When tetragonal Ca4 P2 Te1 [#122] is calculated with r2SCAN+rVV10 shifted to the HSE06 gap, the calculated absorption edge offset above Eg is 0.11 eV, the threshold energy for direct absorption of 10 per micrometer is 2.89 eV, the absorption coefficient at 589 nm from direct transitions is 0.00 per μm and the ideal PCE at 0.5 μm absorber thickness (direct transitions only) is 11.4 %.